An O atom (bonded to 2 In and 2 Zn; 3.90 Å from the defect) at an O vacancy (charge 0; the missing O was bonded to 1 In, 1 Ga and 2 Zn; nearest metals In at 1.7 Å, Ga at 1.7 Å, Zn at 2.4 Å, Zn at 2.8 Å and In at 3.6 Å) in amorphous InGaZnO₄ was studied in r2SCAN meta-GGA (remark: such values missed their lab check; a learned potential made the glass), where its NQCC C_Q for ¹⁷O equals 2.72 MHz and its EFG asymmetry parameter η equals 0.55.
Within HSE06 on r2SCAN geometries, an O atom (bonded to 3 In; 3.80 Å from the defect) at an O vacancy holding two H (charge +2; as one H on metal and a hydroxyl; the missing O was bonded to 2 In and 2 Zn; nearest metals Zn at 1.9 Å, In at 2.2 Å, In at 2.2 Å, Zn at 2.6 Å and Zn at 3.5 Å) in amorphous mixed oxide of indium, gallium and zinc in the atomic proportions 2:1:1 (remark: such values missed their lab check; a learned potential made the glass) is found to have a NQCC C_Q for ¹⁷O of 4.92 MHz.
An O atom (neighbours In at 2.12 Å (which has 6 O), In at 2.17 Å (5 O), In at 2.26 Å (6 O), In at 2.27 Å (5 O); 2.76 Å from the defect) at an O vacancy (charge +2; the missing O was bonded to 2 In and 1 Ga; nearest metals In at 2.4 Å, In at 2.5 Å, Ga at 3.0 Å, In at 3.2 Å and Ga at 3.4 Å) in indium gallium oxide (amorphous, 3 In per 1 Ga) was studied in LAK on r2SCAN geometries (remark: such values missed their lab check; a learned potential made the glass), where its NQCC C_Q for ¹⁷O equals 2.37 MHz and its EFG asymmetry parameter η equals 0.63.
An O atom (bonded to 1 In and 2 Ga; 3.38 Å from the defect) at interstitial H (charge -1; as a hydroxyl; nearest metals Ga at 2.4 Å, In at 2.7 Å, In at 2.8 Å, Zn at 3.0 Å and In at 3.0 Å) in amorphous mixed oxide of indium, gallium and zinc in the atomic proportions 1:1:2 was studied in HSE06 on r2SCAN geometries (remark: such values missed their lab check; a learned potential made the glass; it may ionize in a larger cell; metals trap two of the electrons, and in HSE06 such forms are almost never as stable as charge +1; includes a lasting rearrangement of the glass), where its NQCC C_Q for ¹⁷O equals 5.42 MHz.
Within LAK on r2SCAN geometries, an O atom (bonded to 2 In and 2 Zn; 2.87 Å from the defect) at an O vacancy (charge +2; the missing O was bonded to 2 In, 1 Ga and 1 Zn; nearest metals Ga at 2.0 Å, In at 2.1 Å, In at 2.5 Å, Zn at 2.6 Å and Zn at 3.2 Å) in amorphous mixed oxide of indium, gallium and zinc in the atomic proportions 4:2:3 (remark: such values missed their lab check; a learned potential made the glass) is found to have a NQCC C_Q for ¹⁷O of -1.99 MHz.
Within LAK on r2SCAN geometries, an O atom (bonded to 3 In and 1 Zn; 3.17 Å from the defect) at interstitial H (charge +1; as a hydroxyl; nearest metals Zn at 2.4 Å, In at 2.5 Å, Zn at 2.6 Å, In at 2.6 Å and In at 2.7 Å) in indium zinc oxide (amorphous, 1 In per 1 Zn) (remark: such values missed their lab check; a learned potential made the glass) is found to have a NQCC C_Q for ¹⁷O of -2.10 MHz.
An O atom (bonded to 2 Ga and 1 Zn; 2.83 Å from the defect) at interstitial H (charge +1; as a hydroxyl; nearest metals Ga at 2.4 Å, Ga at 2.5 Å, Ga at 2.8 Å, Ga at 2.8 Å and In at 3.2 Å) in amorphous mixed oxide of indium, gallium and zinc in the atomic proportions 2:3:1 was studied in LAK on r2SCAN geometries (remark: such values missed their lab check; a learned potential made the glass), where its NQCC C_Q for ¹⁷O equals 6.01 MHz.
Within LAK on r2SCAN geometries, an O atom (bonded to 2 In and 2 Zn; to 3 In and 1 Zn without the defect; 2.83 Å from the defect) at an O vacancy (charge +2; the missing O was bonded to 2 In and 2 Zn; nearest metals In at 1.6 Å, Zn at 2.8 Å, In at 2.8 Å, Zn at 3.2 Å and Zn at 3.2 Å) in indium zinc oxide (amorphous, 1 In per 3 Zn) (remark: such values missed their lab check; a learned potential made the glass; includes a lasting rearrangement of the glass) is found to have a NQCC C_Q for ¹⁷O of 2.20 MHz.